DFT results

r²SCAN gives SrAs2O6 [P63/mcm] a ∂E_g/∂p of 60.6 meV/GPa, a theoretical volumetric deformation potential of the energy gap of -7.09 eV, a theoretical logarithmic volume derivative of the minimum direct bandgap of -8.03 eV and a bulk modulus of 117 GPa. r²SCAN gives Y3RhCu2 [P4/mmm] a nearest-neighbour Y–Rh distance of 2.96 angstrom and a nearest-neighbour Y–Cu distance of 3.00 angstrom.